Simulation summary

Calculations on the reaction Mo(C6H6)(CO)3* + O* → Mo(CO)3* + cyclo[CH(O)CHCHCHCHCH]* on Mo(110) with harmonic transition-state theory on r2SCAN+rVV10//rev-vdW-DF2 (remark: the same calculation in rev-vdW-DF2 missed its lab check on barriers; only an estimate, as no saddle converged) yield a base-10 logarithm of the per-site forward rate constant in s⁻¹ at 200 °C and unit coverages of -23.5, a base-10 logarithm of the per-site forward rate constant in s⁻¹ at 300 °C and unit coverages of -17.1, a base-10 logarithm of the per-site forward rate constant in s⁻¹ at 400 °C and unit coverages of -12.6 and a base-10 logarithm of the per-site reverse rate constant in s⁻¹ at 300 °C and unit coverages of -8.7.
With harmonic transition-state theory on rev-vdW-DF2, we obtain for the CH2NH* fragmentation step giving CH2* + NH* on an W(110) slab (remark: this method missed its lab check on barriers) a log10 k_fwd (s⁻¹) at 200 °C of 6.7, a log10 k_fwd (s⁻¹) at 300 °C of 7.8, a log10 k_fwd (s⁻¹) at 400 °C of 8.7, a base-10 logarithm of the per-site reverse rate constant in s⁻¹ at 300 °C and unit coverages of -3.4 and a base-10 logarithm of the reactive sticking coefficient at 300 °C of 0.0.
Calculations on the reaction CH2C(O)CHC(CH2)O* + O* → CH2C(O)CHC(CH)O* + OH* on Rh(111) with harmonic transition-state theory on RPBE//rev-vdW-DF2 yield a base-10 logarithm of the per-site forward rate constant in s⁻¹ at 200 °C and unit coverages of -4.1, a base-10 logarithm of the per-site forward rate constant in s⁻¹ at 300 °C and unit coverages of -1.1, a base-10 logarithm of the per-site forward rate constant in s⁻¹ at 400 °C and unit coverages of 1.1 and a base-10 logarithm of the per-site reverse rate constant in s⁻¹ at 300 °C and unit coverages of 3.2.
Calculations on the CH2CHCH2 + O → CH2CCH2 + OH reaction with all species adsorbed on Cu(111) with harmonic transition-state theory on RPBE//rev-vdW-DF2 yield a base-10 logarithm of the per-site forward rate constant in s⁻¹ at 200 °C and unit coverages of 1.9, a base-10 logarithm of the per-site forward rate constant in s⁻¹ at 300 °C and unit coverages of 3.8, a base-10 logarithm of the per-site forward rate constant in s⁻¹ at 400 °C and unit coverages of 5.2 and a base-10 logarithm of the per-site reverse rate constant in s⁻¹ at 300 °C and unit coverages of 7.6.
Calculations on the reaction MoCl3* → MoCl2* + Cl* on Si-terminated Mo5Si3(110) with harmonic transition-state theory on r2SCAN+rVV10//rev-vdW-DF2 (remark: the same calculation in rev-vdW-DF2 missed its lab check on barriers) yield a log10 k_fwd (s⁻¹) at 200 °C of 5.5, a log10 k_fwd (s⁻¹) at 300 °C of 6.7, a log10 k_fwd (s⁻¹) at 400 °C of 7.5 and a base-10 logarithm of the per-site reverse rate constant in s⁻¹ at 300 °C and unit coverages of 4.8.
Calculations on the cyclo[CH(CH2CH3)CH2CH2CH2CH2](a) → cyclo[C(CH2CH3)CH2CH2CH2CH2](a) + H(a) step on a NiSi2(111) slab with Si termination with harmonic transition-state theory on r2SCAN+rVV10//rev-vdW-DF2 (remark: the same calculation in rev-vdW-DF2 missed its lab check on barriers) yield a log10 k_fwd (s⁻¹) at 200 °C of -2.9, a log10 k_fwd (s⁻¹) at 300 °C of -0.3, a log10 k_fwd (s⁻¹) at 400 °C of 1.5, a base-10 logarithm of the per-site reverse rate constant in s⁻¹ at 300 °C and unit coverages of -3.5 and a base-10 logarithm of the reactive sticking coefficient at 300 °C of -12.6.
With harmonic transition-state theory on optB88-vdW//rev-vdW-DF2, we obtain for the reaction Ru(cymene)(tmm)* → Ru(CH2C(CH)CH2)(cymene)* + H* on Ru(0001) (cymene: p-cymene, tmm: trimethylenemethane) (remark: the same calculation in rev-vdW-DF2 missed its lab check on barriers; the path may rise further; only an estimate, as no saddle converged) a log10 k_fwd (s⁻¹) at 200 °C of 6.9, a log10 k_fwd (s⁻¹) at 300 °C of 7.9, a log10 k_fwd (s⁻¹) at 400 °C of 8.5, a base-10 logarithm of the per-site reverse rate constant in s⁻¹ at 300 °C and unit coverages of -17.8 and a base-10 logarithm of the reactive sticking coefficient at 300 °C of 0.0.
Calculations on Ir–CH2CHCH2 bond cleavage in adsorbed Ir(CH2CHCH2) to give adsorbed fragments on Si-terminated IrSi(011) (lattice constants b < a < c) with harmonic transition-state theory on RPBE//rev-vdW-DF2 (remark: the surface itself rearranges; the barrier may be far too high, as the path may not begin at the reactant's lowest pose) yield a log10 k_fwd (s⁻¹) at 200 °C of -2.2, a log10 k_fwd (s⁻¹) at 300 °C of 0.5, a log10 k_fwd (s⁻¹) at 400 °C of 2.4 and a base-10 logarithm of the per-site reverse rate constant in s⁻¹ at 300 °C and unit coverages of 9.3.
With harmonic transition-state theory on r2SCAN+rVV10//rev-vdW-DF2, we obtain for the reaction CF3* → CF2* + F* on Ir(211) (remark: the same calculation in rev-vdW-DF2 missed its lab check on barriers) a log10 k_fwd (s⁻¹) at 200 °C of 12.0, a log10 k_fwd (s⁻¹) at 300 °C of 12.1, a log10 k_fwd (s⁻¹) at 400 °C of 12.2 and a base-10 logarithm of the per-site reverse rate constant in s⁻¹ at 300 °C and unit coverages of 4.7.
With harmonic transition-state theory on RPBE//rev-vdW-DF2, we obtain for SiICH3* dissociation to SiCH3* + I* over Si-terminated TiSi(210) (lattice constants b < c < a) a log10 k_fwd (s⁻¹) at 200 °C of 8.8, a log10 k_fwd (s⁻¹) at 300 °C of 9.5, a log10 k_fwd (s⁻¹) at 400 °C of 10.1 and a base-10 logarithm of the per-site reverse rate constant in s⁻¹ at 300 °C and unit coverages of 13.1.
Calculations on the CH3C + O → CH2C + OH reaction with all species adsorbed on Ni(111) with harmonic transition-state theory on rev-vdW-DF2 (remark: this method missed its lab check on barriers) yield a base-10 logarithm of the per-site forward rate constant in s⁻¹ at 200 °C and unit coverages of 0.2, a base-10 logarithm of the per-site forward rate constant in s⁻¹ at 300 °C and unit coverages of 2.4, a base-10 logarithm of the per-site forward rate constant in s⁻¹ at 400 °C and unit coverages of 3.9 and a base-10 logarithm of the per-site reverse rate constant in s⁻¹ at 300 °C and unit coverages of 6.4.
Calculations on splitting of chemisorbed CF3CCHC(CF3)O into adsorbed CF3CCHC(CF2)O and a fluorine adatom on Al-terminated θ-CuAl2(001) with harmonic transition-state theory on optB88-vdW//rev-vdW-DF2 (remark: the same calculation in rev-vdW-DF2 missed its lab check on barriers; the surface itself rearranges) yield a log10 k_fwd (s⁻¹) at 200 °C of 9.4, a log10 k_fwd (s⁻¹) at 300 °C of 10.1 and a log10 k_fwd (s⁻¹) at 400 °C of 10.6.
Calculations on the elementary step Al(CH3)2Cl2* + * → Al(CH3)Cl2* + CH3* on Al-terminated Al3Ta(110) with harmonic transition-state theory on rev-vdW-DF2 (remark: this method missed its lab check on barriers; a lower path, on which other bonds change too, may exist) yield a log10 k_fwd (s⁻¹) at 200 °C of 1.6, a log10 k_fwd (s⁻¹) at 300 °C of 3.6, a log10 k_fwd (s⁻¹) at 400 °C of 5.0 and a base-10 logarithm of the per-site reverse rate constant in s⁻¹ at 300 °C and unit coverages of -0.6.
Calculations on the reaction CH3CH2CH2C* → CH3CH2CHC* + H* on Si-terminated C54-TiSi2(111) with harmonic transition-state theory on r2SCAN+rVV10//rev-vdW-DF2 (remark: the same calculation in rev-vdW-DF2 missed its lab check on barriers) yield a log10 k_fwd (s⁻¹) at 200 °C of 5.7, a log10 k_fwd (s⁻¹) at 300 °C of 6.9, a log10 k_fwd (s⁻¹) at 400 °C of 7.8 and a base-10 logarithm of the per-site reverse rate constant in s⁻¹ at 300 °C and unit coverages of 7.5.
With harmonic transition-state theory on RPBE//rev-vdW-DF2, we obtain for the reaction Nb(N(CH3)2)5* → Nb(N(CH3)2)4* + N(CH3)2* on Si-terminated NbSi2(10-12) (remark: an earlier saddle may be higher; the reactant is unbound in this method, so this means little) a log10 k_fwd (s⁻¹) at 200 °C of 0.6, a log10 k_fwd (s⁻¹) at 300 °C of 2.3 and a log10 k_fwd (s⁻¹) at 400 °C of 3.4.
Calculations on loss of a C atom from CNH2* to the Si-terminated Mo3Si(110) surface, leaving NH2* + C* with harmonic transition-state theory on optB88-vdW//rev-vdW-DF2 (remark: the same calculation in rev-vdW-DF2 missed its lab check on barriers) yield a log10 k_fwd (s⁻¹) at 200 °C of 1.1, a log10 k_fwd (s⁻¹) at 300 °C of 3.3, a log10 k_fwd (s⁻¹) at 400 °C of 4.8 and a base-10 logarithm of the per-site reverse rate constant in s⁻¹ at 300 °C and unit coverages of 3.1.
With harmonic transition-state theory on RPBE//rev-vdW-DF2, we obtain for the dissociation of Al(acac)Cl2* into Al(acac)Cl* and Cl* on Al/Sc-terminated Al3Sc(111) (acac: acetylacetonate) a log10 k_fwd (s⁻¹) at 200 °C of 9.2, a log10 k_fwd (s⁻¹) at 300 °C of 9.8, a log10 k_fwd (s⁻¹) at 400 °C of 10.3, a base-10 logarithm of the per-site reverse rate constant in s⁻¹ at 300 °C and unit coverages of 7.4 and a base-10 logarithm of the reactive sticking coefficient at 300 °C of -10.3.
Calculations on C2H4* → CH2CH* + H* on the Mo/N-terminated β-Mo2N(001) surface with harmonic transition-state theory on r2SCAN+rVV10//rev-vdW-DF2 (remark: the same calculation in rev-vdW-DF2 missed its lab check on barriers) yield a log10 k_fwd (s⁻¹) at 200 °C of 7.5, a log10 k_fwd (s⁻¹) at 300 °C of 8.5, a log10 k_fwd (s⁻¹) at 400 °C of 9.2, a base-10 logarithm of the per-site reverse rate constant in s⁻¹ at 300 °C and unit coverages of 7.3 and a base-10 logarithm of the reactive sticking coefficient at 300 °C of 0.0.
Calculations on scission of surface-bound P2 to 2 surface-bound P atoms on the Al/Co termination of CoAl(110) with harmonic transition-state theory on r2SCAN+rVV10//rev-vdW-DF2 (remark: the same calculation in rev-vdW-DF2 missed its lab check on barriers; the saddle has no imaginary mode on a rigid slab; the slab's lower magnetic state isn't used) yield a log10 k_fwd (s⁻¹) at 200 °C of 9.8, a log10 k_fwd (s⁻¹) at 300 °C of 10.3, a log10 k_fwd (s⁻¹) at 400 °C of 10.7 and a base-10 logarithm of the per-site reverse rate constant in s⁻¹ at 300 °C and unit coverages of 3.4.
With harmonic transition-state theory on RPBE//rev-vdW-DF2, we obtain for the elementary step cyclo[CCHCHCHCH]_ads → CHCHCHCHC_ads at the Al/Rh-terminated RhAl(110) surface (remark: the saddle has no imaginary mode on a rigid slab) a log10 k_fwd (s⁻¹) at 200 °C of 0.9, a log10 k_fwd (s⁻¹) at 300 °C of 3.0, a log10 k_fwd (s⁻¹) at 400 °C of 4.5 and a 300 °C reverse rate constant, log10(k/s⁻¹) of 6.6.
Calculations on the dissociation of adsorbed Ta(NH3)I to adsorbed TaI and NH3 on N-terminated ε-TaN(10-11) with harmonic transition-state theory on rev-vdW-DF2 (remark: this method missed its lab check on barriers) yield a log10 k_fwd (s⁻¹) at 200 °C of 5.0, a log10 k_fwd (s⁻¹) at 300 °C of 6.3, a log10 k_fwd (s⁻¹) at 400 °C of 7.1 and a base-10 logarithm of the per-site reverse rate constant in s⁻¹ at 300 °C and unit coverages of 4.4.
Calculations on CH2(a) → CH(a) + H(a) on the Al-terminated (100) face of RuAl with harmonic transition-state theory on rev-vdW-DF2 (remark: this method missed its lab check on barriers) yield a log10 k_fwd (s⁻¹) at 200 °C of -1.0, a log10 k_fwd (s⁻¹) at 300 °C of 1.5, a log10 k_fwd (s⁻¹) at 400 °C of 3.2 and a base-10 logarithm of the per-site reverse rate constant in s⁻¹ at 300 °C and unit coverages of 4.8.
Calculations on CHNH2(ads) → CHNH(ads) + H(ads) on NiSi(111) with mixed Ni/Si termination with harmonic transition-state theory on optB88-vdW//rev-vdW-DF2 (remark: the same calculation in rev-vdW-DF2 missed its lab check on barriers) yield a log10 k_fwd (s⁻¹) at 200 °C of 4.2, a log10 k_fwd (s⁻¹) at 300 °C of 5.8, a log10 k_fwd (s⁻¹) at 400 °C of 6.9 and a base-10 logarithm of the per-site reverse rate constant in s⁻¹ at 300 °C and unit coverages of 1.3.
Calculations on H atom transfer from adsorbed HCN to the Si-terminated (112) surface of tetragonal MoSi2, leaving CN* with harmonic transition-state theory on RPBE//rev-vdW-DF2 (remark: the surface itself rearranges) yield a log10 k_fwd (s⁻¹) at 200 °C of 1.7, a log10 k_fwd (s⁻¹) at 300 °C of 3.8 and a log10 k_fwd (s⁻¹) at 400 °C of 5.3.